DFT results

Within r2SCAN+rVV10, a nickel-for-silver substitution (site 3 of 5) in Ag5In3 [#156] (1 in 20) is found to have a N(E) within ~0.4 eV of EF of 0.370 states/eV per atom.
A (100) film of Ba2PtPd (about 11 Å thick (on the ordered crystal's own axes), with Au for the outermost Pd) was studied in MS0, where its theoretical bandgap energy equals 0.00 eV.